Formula  Space group  Case  Method  Calculated smallest direct gap [eV]
Al6AsP5  C222  uniaxial [010] strain of +0.8%  DD-r2SCANH  2.389